Task: estimate the r²SCAN result for a neutral Co antisite on the Ge site (Co_Ge) in Ba3Co4Ge4 (No. 217) (supercell size: 33 atoms) (remark: doubtful).
Answer: spin polarisation near the Fermi level -7.53 %, net spin magnetization integrated over the cell 4.451 μ_B and largest on-site spin moment 1.984 μ_B

Task: estimate the rVV10 result for a two-dimensional crystal of digallium pentatelluride (Ga2Te5) (No. 36) (1-layer slab).
Answer: conduction band minimum below the vacuum level 4.23 eV

Q: What does GGA-PBEsol give for SrInN (P4/nmm)?
A: The E_form is -0.53 eV atom⁻¹.

Q: What does r2SCAN+rVV10 give for the (110) surface of MgScIrNi (F-43m) (8.8 Å film)?
A: The specific surface energy is 1.88 J/m².

Q: What does HSE give for neutral B at an interstitial site (B_i) in LaMnSiN (No. 129) (supercell size: 32 atoms)?
A: The density of electronic states g(E) within roughly 0.4 eV on either side of the Fermi level is 0.308 states/eV per atom, the spin polarisation near the Fermi level is -6.51 %, the net spin magnetization integrated over the cell is 20.17 μ_B and the largest on-site spin moment is 3.354 μ_B.

Q: What does GGA-PBEsol give for a neutral Al antisite on the In site (Al_In) (site 2 of 4) in In2Al2N3As (No. 6) (supercell size: 32 atoms, reference: pure elements)?
A: The defect formation energy is -2.11 eV.

Task: estimate the HSE result for an Y-on-Mg substitution (Y_Mg) in magnesium carbodiimide (MgCN2) (No. 166) (1 in every 16 substituted) (remark: doubtful: the k-mesh, or the interpolation on it, may be too coarse).
Answer: calculated largest spacing between adjacent energy levels near the Fermi level 4.376 eV, net spin magnetization integrated over the cell 1 μ_B and largest on-site spin moment 0.154 μ_B

Q: What does r²SCAN give for a (10-10)-oriented Sc3Pt4In surface (No. 166) (film 4.0 angstroms in thickness)?
A: The density of electronic states g(E) within roughly 0.2 eV on either side of the Fermi level is 0.589 states/eV per atom.

Task: estimate the r2SCAN+D3(BJ) result for the (010) surface plane of rubidium hyperoxide (RbO2) (No. 15) (film 9.0 angstroms in thickness).
Answer: density of electronic states g(E) within roughly 0.2 eV on either side of the Fermi level 1.659 states/eV per atom

Q: What does r²SCAN give for a Bi-on-Te substitution (Bi_Te) (site 1 of 3) in ordered Cd0.5Hg0.5S0.625Te0.375 (No. 6) (1 in every 6 substituted)?
A: The cell length a is 7.478 Å, the unit-cell parameter b is 4.323 Å, the lattice constant c is 14.62 Å, the mean distance between the dopant and its 4 nearest neighbours is 2.817 Å and the volumetric strain based on volume per atom is -0.076 %.

Q: What does WC give for a Zn-on-Ge substitution (Zn_Ge) in A15 Mo3Ge (1 in every 8 substituted)?
A: The density of electronic states g(E) within roughly 0.4 eV on either side of the Fermi level is 0.504 states/eV per atom.

Q: What does r²SCAN give for a (010)-oriented Ta4Pd surface (No. 69) (film 9.0 angstroms in thickness)?
A: The work function Φ is 4.67 eV.

Q: What does GGA-PBEsol give for a (110)-oriented Ca2Cr3O8 surface (No. 12) (film 5.1 angstroms in thickness)?
A: The net magnetization is 0.46 μB per atom.

Task: estimate the HSE result for Rh3In (Pmmn) (remark: doubtful: it includes the strain energy of another functional's geometry).
Answer: E_form -0.26 eV atom⁻¹

Q: What does GGA-PBEsol give for a (10-10)-oriented Sn2NiF6 surface (No. 147) (film 5.1 angstroms in thickness)?
A: The specific surface energy is 0.24 J/m².

Q: What does GGA-PBEsol give for a Ge-on-B substitution (Ge_B) (site 1 of 2) in huntite-type YAl3B4O12 (1 in every 8 substituted) (remark: doubtful: differences from other cells or methods may come from unequal k-meshes, smearings or other settings)?
A: The largest on-site spin moment is 0.134 μ_B.